formula, space group, system, method, remark, result
monoclinic Al₇BN₈, Cm, "Arᵢ center, alloy with an ordered atomic arrangement", r²SCAN with HSE06 band edges, the carriers may be the host's own; a lower state may be missing; the guest may have taken a host atom's site; a charge may not be stable; an unsure finite-size correction; the host's gap may be too narrow, (3+/4+) thermodynamic transition level above the valence band edge 0.11 eV; (3+/4+) thermodynamic transition level below the conduction band edge 4.98 eV
the aqueous cleavage of the Si-Ge bond of Si(OH)3-Ge(GeH3)3 (a cluster model of SiGe) by HF2⁻, -, "3 further explicit waters, etchant at 1 mol/L, associative path", ωB97M-V/C-PCM//B3LYP-D4, this method missed its lab check, Gibbs free energy of the product complex relative to the separated reactants at 25 °C -72.1 kJ/mol
CHF₃ on fluorinated anatase TiO₂(101) (5.2 terminal and 5.2 bridging F per nm²), -, "molecular adsorption, coverage 0.86 nm⁻²", ωB97M-V//r²SCAN+rVV10, not checked against measurements, binding energy to the surface (negative if bound) -0.23 eV
"ZrO₂ in the tetragonal P42/nmc structure with Al replacing 12.5% of the cations, charge-balanced by vacancies on 3.12% of the O sites", -, "epitaxial constraint: polar phase (111), biaxial strain 0%, orientation of lowest energy for this phase, 1 SQS, Zr₂₈Al₄O₆₂", r²SCAN+rVV10, "not checked against measurements; the tetragonal cell is distorted, and is tetragonal only on average", average high-frequency dielectric constant ε∞ 4.82
bare W(100), -, "one impact of a neutral 25 eV He atom, incident along the normal, on a line that passes 1.86 Å from W at the top and 1.99 Å from W at the top, slab at 0 K, depths below the host's highest atom, negative above it", r²SCAN molecular dynamics, "one trajectory, not a mean", kinetic energy (KE) of the substrate atoms at a simulation time of 12.4 fs 0.16 eV; kinetic energy (KE) of the substrate atoms at a simulation time of 14.9 fs 0.53 eV; kinetic energy (KE) of the substrate atoms at a simulation time of 28.4 fs 2.07 eV; kinetic energy (KE) of the substrate atoms at a simulation time of 50.9 fs 4.64 eV; kinetic energy (KE) of the substrate atoms at a simulation time of 125.9 fs 7.11 eV; kinetic energy (KE) of the substrate atoms at a simulation time of 276.3 fs 6.18 eV
cubic elemental ruthenium, Fm3̄m, "shear plane (001), shear direction [100], remaining stresses zero", DFT (r2SCAN), -, minimum eigenvalue of the acoustic tensor at 3.5% shear strain 116.0 GPa
amorphous SiO₂ surface with 4.1 OH groups per square nanometer, -, "reaction O-H* + O-Y(MeCp)2* → (O)2Y(MeCp)* + MeCpH (later ligand exchange; following O-H* + Y(MeCp)3 → O-Y(MeCp)2* + MeCpH; the grafted Y is bonded to one O and one OH of the surface), 1.45 nm² supercell", HSE06-D3(BJ)//r²SCAN+rVV10 with a ωB97M-V cluster correction, r2SCAN+rVV10 missed its lab check on barriers; one patch of a glass that a learned potential made, "activation barrier, largest rise from a minimum to a saddle 0.95 eV; transition-state energy relative to the adsorbed products 0.88 eV"
wurtzite-type AlN with yttrium substituted on 8.33% of the cation sites, -, "(0001) film, 0% biaxial strain, Al₄₄Y₄N₄₈ SQS cell, homogeneous polarization switching via the h-BN-like structure", DFT (r2SCAN), the same calculation in r2SCAN+rVV10 missed its lab check; real films switch at far lower fields, "forward-switching intrinsic Ec, from the steepest gradient of the energy–polarization path 34.7 MV/cm; Ec,int from the path's maximum slope, backward direction 34.6 MV/cm"